Simulation summary

Within PBEsol, TeSe (C2, No. 5) (ordered C2 structure with 100% unlike-atom pairs) is found to have a V/N of 27.9 A^3/atom.
Within PBE, CaMgF4 (P4/mmm, No. 123) (biaxially strained by -2% in the (100) plane) is found to have a V/N of 11.9 A^3/atom.
TaNbC2 (P-6m2, No. 187) (P = 10 GPa) was studied in PBE, where its V/N equals 12.7 A^3/atom.
Within PBE, CoIr2Si6 (P-3m1) (+2% uniaxial strain along [1-100]) is found to have a V/N of 14.8 A^3/atom.
Sn2ZrPbO6 (Fm-3m, No. 225) was studied in MACE-MPA-0 (machine-learned potential), where its V/N equals 15.0 A^3/atom.
CdZn3S2Se2 (R3m, No. 160) (biaxially strained by +1.2% in the (11-20) plane) was studied in MACE-MPA-0 (machine-learned potential), where its V/N equals 23.8 A^3/atom.
Hg2SeTe (Pmc21, No. 26) was studied in PBEsol, where its V/N equals 31.8 A^3/atom.
Within GFN1-xTB (tight binding), HfSi5N8 (I-4, No. 82) ([001] axis strained uniaxially by -0.8%) is found to have a V/N of 11.0 A^3/atom.